| Compound | Case | Method | Remark | Theoretical average position of the impurity-derived gap band with respect to the valence band top [eV] | Theoretical lower edge of the in-gap impurity band relative to the VBM [eV] | Theoretical in-gap impurity band maximum above the valence band edge [eV] | Proportion of in-gap impurity band states occupied by electrons [%] | O-projected weight of the in-gap impurity band [%] | Contribution of the atoms neighboring O to the in-gap impurity band [%] |
|---|---|---|---|---|---|---|---|---|---|
| Si (Fd-3m) substitutionally doped with 1.5×10²¹ cm⁻³ O (3.12 at.%) | periodic array of neutral dopants, at the undoped r2SCAN lattice, site symmetry mm2, no spin-orbit coupling | r²SCAN | not checked against measurements; the host is distorted throughout the cell | 0.80 | 0.57 | 1.18 | 0.0 | 2 | 46 |